DFT results

compound	symmetry	method	result
iridium monoboride (IrB)	P-6m2	r²SCAN	spectral width of the hyperbolic region 0.00 eV; C* (CIE L*C*h) 4; CIE L* 77; color coordinate a* 2; CIELAB yellow-blue coordinate b* 4; minimum principal-axis plasma energy ħω_p,min 4.01 eV
CsTaTe3	C2221	r2SCAN+rVV10	spectral width of the hyperbolic region 0.01 eV; C* (CIE L*C*h) 12; CIE L* 65; color coordinate a* 0.00; CIELAB yellow-blue coordinate b* 12; flat-surface absorptance averaged over the solar spectrum 66 %